crystal	symmetry	system	functional	result
Pd6Cu2B	#225	-	r²SCAN	R at 589 nm 62.04 %; index of refraction n for 589 nm light 2.206; optical extinction coefficient at a wavelength of 589 nm 3.601; optical extinction coefficient at a wavelength of 193 nm 1.474
Ga4Al2N5P	#8	at p = 6 GPa	PBEsol	R at 589 nm 22.27 %; index of refraction n for 589 nm light 2.781; optical extinction coefficient at a wavelength of 589 nm 0.121; index of refraction n for 193 nm light 2.785; optical extinction coefficient at a wavelength of 193 nm 1.891
NbRh2Zn	#139	strained +3.6% in shear between [001] and [110]	PBEsol	R at 589 nm 56.86 %; index of refraction n for 589 nm light 4.792; optical extinction coefficient at a wavelength of 589 nm 3.300; index of refraction n for 193 nm light 1.012; optical extinction coefficient at a wavelength of 193 nm 2.383
L10 NbIr	-	-1% uniaxial deformation along [001]	LDA	R at 589 nm 59.45 %; index of refraction n for 589 nm light 4.810; optical extinction coefficient at a wavelength of 589 nm 3.701; index of refraction n for 193 nm light 1.189; optical extinction coefficient at a wavelength of 193 nm 2.717
Mg2Ga2O5	#194	in the Mg2In2O5 lattice	PBEsol	R at 589 nm 16.96 %; index of refraction n for 589 nm light 2.318; optical extinction coefficient at a wavelength of 589 nm 0.396; index of refraction n for 193 nm light 1.901; optical extinction coefficient at a wavelength of 193 nm 1.113
Cu2MnGeS4	I-42m	-	PBEsol	R at 589 nm 33.72 %; index of refraction n for 589 nm light 3.387; optical extinction coefficient at a wavelength of 589 nm 1.094; index of refraction n for 193 nm light 1.968; optical extinction coefficient at a wavelength of 193 nm 1.629
Ta6AlGa	#38	-	r²SCAN	R at 589 nm 55.75 %; index of refraction n for 589 nm light 3.578; index of refraction n for 193 nm light 1.690
Sc4SnGeSe2	P2/m	-	r²SCAN	R at 589 nm 43.73 %; index of refraction n for 589 nm light 3.009; optical extinction coefficient at a wavelength of 589 nm 2.306; index of refraction n for 193 nm light 1.449; optical extinction coefficient at a wavelength of 193 nm 1.785
K2BaPtO4	I-4m2	+2% biaxial strain in the (001) plane	BEEF-vdW	R at 589 nm 9.903 %; index of refraction n for 589 nm light 1.738; optical extinction coefficient at a wavelength of 589 nm 0.469; index of refraction n for 193 nm light 1.889; optical extinction coefficient at a wavelength of 193 nm 1.672
In6NSb5	#47	-	PBEsol	R at 589 nm 76.28 %; index of refraction n for 589 nm light 2.414; index of refraction n for 193 nm light 0.343; optical extinction coefficient at a wavelength of 193 nm 2.049
Na2Li2TiS2O2	#12	at p = 8 GPa	PBEsol	R at 589 nm 24.91 %; index of refraction n for 589 nm light 2.758; optical extinction coefficient at a wavelength of 589 nm 0.754; index of refraction n for 193 nm light 1.932; optical extinction coefficient at a wavelength of 193 nm 1.217
SnTiSe4	#112	in the SnGeSe4 lattice	vdW-DF2	R at 589 nm 36.96 %; index of refraction n for 589 nm light 3.641; optical extinction coefficient at a wavelength of 589 nm 1.251; index of refraction n for 193 nm light 1.430; optical extinction coefficient at a wavelength of 193 nm 1.434